DFT results

We ran r2SCAN, intrinsic part, bands filled at 300 K on CdI2-type IrTe2 and found that its collinear spin Hall conductivity from r2SCAN with spins parallel to the spin current is 71 ħ/e S/cm and its σ_SH (r2SCAN) is -15 ħ/e S/cm. When Zr2Ir3Si5 in Ibam is calculated with r2SCAN, intrinsic part, bands filled at 300 K, the collinear spin Hall conductivity from r2SCAN with spins parallel to the spin current is 197 ħ/e S/cm and the σ_SH (r2SCAN) is -4 ħ/e S/cm.